formula & method & remark & reaction energy (each species adsorbed separately) [eV] \\
\hline
the reaction SiI* → I* + Si* on Si-terminated ZrSi2(021) (axes c < a < b) & rev-vdW-DF2 & not checked against measurements & -0.54 \\